Computed values

* hydroxylated α-Al2O3(1-102) with terminal and bridging OH densities of 4.1 and 4.1 nm⁻², band of the bend of OH bonded to three Al (the lower in wavenumber of 2 such; 4 modes per cell) at the reacting site before the step O-H* + HfCl4 → O-HfCl3* + HCl, in-plane cell area of 1.2 nm²: PBEsol (remark: such values missed their lab check in r2SCAN+rVV10) intensity-weighted band centre (harmonic) 1148 cm⁻¹
* bare InP(110), Si atom (in Cl3Si; bonded to 3 Cl, and to In of the surface) of the adsorbed product of the step Si2Cl6 → SiCl3* + SiCl3* (SiCl3 = trichlorosilyl), coverage 0.68 per nm²: r2SCAN on r2SCAN+rVV10 geometries (remark: the product may have lower forms) ground-state Bader charge of Si 1.89 e, Si Bader charge (core-hole state, incl. hole charge) 1.43 e, screening electrons gained by the adsorbate with the core hole (Bader count, which overstates charge transfer) 0.46
* gas-phase reaction Hf(SiMe3)(OMe)3 → Hf(OMe)3 + SiMe3: a collision-limit estimate on CCSD(T)//PBE0-D3(BJ) (remark: not checked against measurements) upper limit of log10 k∞ (k∞ in s⁻¹) at 200 °C -10.1, upper limit of log10 k∞ (k∞ in s⁻¹) at 300 °C -4.9, upper limit of log10 k∞ (k∞ in s⁻¹) at 400 °C -1.2
* clean Ge(001)-(2×1) surface, neutral N atom on Ge's site, A = 1.28 nm² per surface cell: rev-vdW-DF2//r2SCAN+rVV10 (remark: r2SCAN+rVV10 missed its lab check) segregation energy from layer 9 to the surface layer, negative if favorable -1.57 eV, layer-9-to-layer-2 segregation energy, negative values favour segregation -0.93 eV, E_seg(9→3), site below a dimer row, negative = favourable -1.14 eV, ΔE_seg (L9 → L4, trough site between dimer rows), <0 favourable 0.04 eV, layer-9-to-layer-4 segregation energy, beneath-dimer-row position, negative values favour segregation -0.81 eV, E_seg, 9th → 6th layer (negative if favorable) -0.12 eV
* shorted metal-ferroelectric-metal structure of Pca2_1 Hf0.5Zr0.5O2(001) with Ti-terminated TiN(111) as top and bottom electrodes, 8 cation planes thick, ordered alloy, rock-salt TiN strained to fit the film, abrupt single-domain model, polarization counted from cubic fluorite, with Ta in place of the metal of the electrode's first plane at its top interface, at the bottom electrode: TASK on r2SCAN+rVV10 geometries (remark: the same calculation in r2SCAN+rVV10 missed its lab check; includes any change in the interface's bonding) change in electron barrier height on polarisation reversal (pointing away from the electrode minus towards it) 0.69 eV
* gaseous GaCl(OH2), name: aquachlorogallium: G0W0@ωB97X-D3(BJ)//ωB97X-D3(BJ) (remark: not checked against measurements) ionisation energy of occupied level 2, counted from the highest, degenerate levels grouped 11.0 eV, ionisation energy of occupied level 3, counted from the highest, degenerate levels grouped 12.9 eV, ionisation energy of occupied level 4, counted from the highest, degenerate levels grouped 14.0 eV, ionisation energy of occupied level 5, counted from the highest, degenerate levels grouped 15.8 eV, ionisation energy of occupied level 6, counted from the highest, degenerate levels grouped 19.7 eV, ionisation energy of occupied level 7, counted from the highest, degenerate levels grouped 23.8 eV
* AlN in the NaCl (B1) structure containing 16.7% iron on the metal sites, σ = 0, single SQS configuration, Al40Fe8N48: r2SCAN+rVV10 (remark: an electronic state is unsure) volume per cation 16.90 Å^3, total spin magnetic moment per cell, from a ferromagnetic starting configuration 32 Bohr magnetons
* SiH3Cl on N(CH3)2-covered C54 TiSi2(111) (Si-terminated, initially 3.7 N(CH3)2/nm²), in-plane cell area 1.36 nm²: rev-vdW-DF2 (remark: an adsorbed state may be short-lived; it may split as it lands) net QTAIM charge on the adsorbate -0.01 e, ΔΦ_ads 0.22 eV, highest harmonic vibrational frequency of the adsorbate 2193 cm⁻¹
* the gas-phase abstraction Cu(P(CH3)3)(acac) + H → Cu(P(CH2)(CH3)2)(acac) + H2, acac: acetylacetonate: ωB97X-D3(BJ) length of the reacting C–H bond in the first reactant 1.10 angstrom, MBO(C–H) for the reacting bond in the first reactant 0.94, Hirshfeld charge q_Cu in reactant 1 0.29 e, Hirshfeld charge of the reaction-site C atom in the first reactant -0.17 e
* Si0.25Ge0.75(001) slab with 2×1 reconstruction and H passivation of the remaining surface sites, band of the symmetric B-H stretch of BH2 bonded to two Si (one mode per cell) at the reacting site after the step B2H6(g) → BH3* + BH3(g) (at the two atoms of one dimer (bare Si and bare Si)), in-plane cell area of 2.5 nm²: PBEsol (remark: not checked against measurements; the product may have lower forms; rough, from few k-points) IIR per cell (in-plane, x + y) 1.5 km/mol
* Si-N bond breaking by acid hydrolysis (H3O⁺ in water, Si3N4 cluster model Si(OH)3-NHSiH3), 4 additional explicit water molecules, 1 M etchant, associative mechanism: B3LYP-D4/C-PCM (remark: this method missed its lab check; ωB97M-V's Si-N barriers are far below those from measured etch rates) Gibbs free energy increase at 25 °C between the two points that define the ωB97M-V barrier 41.8 kJ mol⁻¹
* AsH3 adsorbed on bare AlN(10-10), coverage 1.08 per nm², reacted: split into AsH2 (on Al) and H (on N), 1 As-H bond opened: ωB97M-V//r2SCAN+rVV10 (remark: not checked against measurements; other products may be lower) reactive adsorption energy relative to the gas-phase molecule (negative = exothermic) -2.09 eV
* amorphous In-Zn oxide (In:Zn = 2:1), O atom (bonded to 4 In; 2.59 Å from the defect) at an O vacancy holding two H (charge +2; as one H on metal and a hydroxyl; the missing O was bonded to 3 In and 1 Zn; nearest metals In at 2.1 Å, In at 2.1 Å, In at 2.6 Å, Zn at 2.9 Å and In at 3.2 Å): HSE06 on r2SCAN geometries (remark: such values missed their lab check; a learned potential made the glass) oxygen-17 quadrupolar coupling C_Q -2.13 MHz
* amorphous In-Ga oxide (In:Ga = 2:1), O atom (bonded to 3 In and 1 Ga; 3.83 Å from the defect) at an O vacancy holding one H (charge -1; as H on metal; the missing O was bonded to 2 In and 1 Ga; nearest metals Ga at 1.8 Å, In at 2.0 Å, In at 2.4 Å, In at 3.4 Å and In at 3.5 Å): LAK on r2SCAN geometries (remark: such values missed their lab check; a learned potential made the glass; it may ionize in a larger cell; metals trap two of the electrons, and in HSE06 such forms are almost never as stable as charge +1; includes a lasting rearrangement of the glass) oxygen-17 quadrupolar coupling C_Q -3.48 MHz
* lone Rh ad-atom on Pt(100): r2SCAN+rVV10 (remark: functionals disagree on its spin) energy change on swapping places with a surface atom 0.042 eV
* single H-WTe2 sheet on a polar single sheet of Ga2S3 in the α-In2Se3 structure type, 1×1 on 1×1 cells, the polar layer strained to fit, the polar layer's dipole towards H-WTe2, which lies on its fourfold side: HSE06-D3(BJ) on r2SCAN+rVV10 geometries (remark: not checked against measurements) vacuum-to-vacuum electrostatic potential step (top minus bottom) 1.681 V
* amorphous phase of In-Ga-Zn-O with 1:2:1 cation stoichiometry, Zn atom (bonded to 4 O at 1.91 to 2.04 Å), defect-free, melt-quenched sample 6: r2SCAN with semicore states (remark: such values missed their lab check; a learned potential made the glass) ⁶⁷Zn quadrupolar coupling constant C_Q -16.1 MHz
* cubic trimolybdenum silicide (Pm-3n, #223), In diffusion via vacancies, Mo-substitutional, in a pair with V_Mo, rich limits at Δμi = 0 or zero vacancy formation energy, whichever is reached first, without other compounds: optB86b-vdW on r2SCAN geometries (remark: the same calculation in r2SCAN missed its lab check; an upper bound; diffusion in real samples may be far faster) activation energy for diffusion including vacancy formation in the molybdenum-rich limit 3.85 eV, activation energy for diffusion including vacancy formation in the silicon-rich limit 3.44 eV
* antiferrodistortive STO, Re-for-Ti substitution, charge 0, spin 3/2, about C4h symmetry, nucleus: O with 2 Ti at 1.93 to 1.98 Å and 3 Sr at 2.75 to 2.76 Å, 4.38 Å from the atom with the most spin, mean of 24 alike: r2SCAN on HSE06 geometries (remark: some of the distortion may be the host's own) ¹⁷O quadrupolar coupling constant CQ -0.89 MHz, spin density integrated over the atom's Voronoi cell 0.003 electrons
* dissociation of adsorbed CH3NC(CH3)O into adsorbed CH3C(O)NCH2 and H on Cu(111): harmonic transition-state theory on r2SCAN+rVV10//rev-vdW-DF2 (remark: the same calculation in rev-vdW-DF2 missed its lab check on barriers) log₁₀ of the forward rate constant kf (s⁻¹) at 200 °C -0.1, log₁₀ of the forward rate constant kf (s⁻¹) at 300 °C 2.1, log₁₀ of the forward rate constant kf (s⁻¹) at 400 °C 3.6, log10 of the reverse rate coefficient in s⁻¹ per surface site at 300 °C, for unit coverages of the reacting species 6.8
* 4H-silicon carbide, Ga-for-Si substitution neighboring a P-for-C substitution, 4H polytype, charge 0, on the C site with 4 Si at 1.89 Å and the Si site with 4 C at 1.89 to 1.90 Å, atom: Ga with 3 C at 1.96 to 1.97 Å and 1 P at 2.20 Å, part of the defect: HSE06 ΔSCF on r2SCAN geometries (remark: such values missed their lab check, which had only other elements) Ga 2p core-level binding energy shift relative to substitutional Ga on the Si site in charge state -1 0.59 eV
* aminated monoclinic HfO2(001), with 3.8 bridging NH2 and 3.8 bridging OH per nm², C atom (in C8H25HfN4; bonded to 3 H and N; one of 8 alike) of reacted Hf(NMe2)4 (turned into C8H25HfN4 (with H from the slab, on N and O)), coverage 0.95 per nm²: HSE06 ΔSCF on r2SCAN+rVV10 geometries (remark: not checked against measurements; the surface is metastable, as it has a lower form; other products may be lower) core-level C 1s binding-energy shift relative to C bonded to 3 H and N in gaseous Hf(NMe2)4, a mean over 8 such atoms -1.32 eV
* the transition state of the gas-phase protolysis Ti(N(CH3)2)4 + (CH3)3CNH2 → Ti((CH3)3CNH)(N(CH3)2)3 + HN(CH3)2, singlet path: ωB97X-D3(BJ) absolute value of the imaginary frequency 1232 cm⁻¹, additional inter-reactant Ti–H bond distance 2.17 angstrom, Mayer bond order for the additional inter-reactant Ti-H bond 0.12, total Hirshfeld charge of the reactant 1 fragment 0.03 e
* extra Ir atom in H-free amorphous silicon oxycarbide with 9% C, q = 0, average of the lowest-energy sites of the cells: PBEsol on r2SCAN geometries (remark: not checked against measurements; the glass is a bond-switching model; the glass settled further in some cells) incorporation energy with respect to bulk Ir 4.01 eV, insertion energy relative to an isolated Ir atom -4.36 eV
* reaction Al(C2H5)(EtCp)* → Al(EtCp)* + C2H5* on Al-terminated Ni2Al3(10-11): harmonic transition-state theory on r2SCAN+rVV10//rev-vdW-DF2 (remark: the same calculation in rev-vdW-DF2 missed its lab check on barriers; the barrier may be too low, as DFT didn't follow the whole path; the barrier may be far too high, as the path may not begin at the reactant's lowest pose) log10 of the reverse rate coefficient in s⁻¹ per surface site at 300 °C, for unit coverages of the reacting species 5.7
* HI adsorbed on Ru(0001) precovered with 1.3 cod per nm², 1.59 nm² cell, cod: 1,5-cyclooctadiene: optB88-vdW//rev-vdW-DF2 (remark: the same calculation in rev-vdW-DF2 missed its lab check on clean surfaces) adsorption energy E_ads (negative = bound) -0.72 eV
* Si on Al's site near the interface of amorphous Al2O3 on amorphous SiO2, 0.1 Å into the amorphous Al2O3 from interface 2, at a site bonded to 4 O: HSE06 (remark: one site in one model; includes a wider rearrangement of the stack; not converged with the cell's size; this method missed its lab check) thermodynamic transition level ε(+1/-1) relative to the valence band maximum of amorphous Al2O3 4.44 eV, E_CBM(a-Al2O3) − ε(+1/-1) 1.00 eV, thermodynamic transition level ε(+1/-1) relative to the valence band maximum of amorphous SiO2 4.92 eV, E_CBM(a-SiO2) − ε(+1/-1) 2.55 eV
* Al3Hf (I4/mmm), interstitial O next to a vacancy of Hf, D022 structure: PBEsol + defect scattering theory (remark: not checked against measurements) orientationally averaged specific residual resistivity (dilute limit) 36.8 μΩ cm per at.%
* amorphous phase of In-Ga-Zn-O with 1:1:4 cation stoichiometry, O atom (bonded to 1 In and 3 Zn; 3.87 Å from the defect) at interstitial H (charge -1; as a hydroxyl; nearest metals Zn at 2.5 Å, In at 2.6 Å, Zn at 2.9 Å, In at 2.9 Å and Zn at 3.4 Å): r²SCAN (remark: such values missed their lab check; a learned potential made the glass; metals trap two of the electrons, and in HSE06 such forms are almost never as stable as charge +1; includes a lasting rearrangement of the glass) oxygen-17 quadrupolar coupling C_Q -3.15 MHz, EFG tensor asymmetry 0.66
* tetragonal hafnium silicate (I41/amd, #141), Ar interstitial: r2SCAN with HSE06 band edges (remark: the carriers may be the host's own; a lower state may be missing; the guest may have taken a host atom's site; such peaks were too low in GaN) PL band maximum ħω_max for radiative capture of a CBM electron in charge state +2 1.40 eV
* amorphous phase of In-Ga-Zn-O with 10:1:1 cation stoichiometry, In atom (bonded to 5 O at 2.04 to 2.32 Å), defect-free, melt-quenched sample 6: LAK on r2SCAN geometries (remark: such values missed their lab check, which had only other elements; a learned potential made the glass) ¹¹⁵In quadrupolar coupling constant C_Q -194 MHz
* Ga-Zn-O in the amorphous phase (Ga:Zn at. ratio 2:1), O atom (bonded to 3 Ga; 2.44 Å from the defect) at an O vacancy (charge 0; the missing O was bonded to 2 Ga and 1 Zn; nearest metals Ga at 1.4 Å, Zn at 1.7 Å, Ga at 1.8 Å, Zn at 3.3 Å and Ga at 3.5 Å): r²SCAN (remark: such values missed their lab check; a learned potential made the glass) oxygen-17 quadrupolar coupling C_Q -5.37 MHz, EFG tensor asymmetry 0.89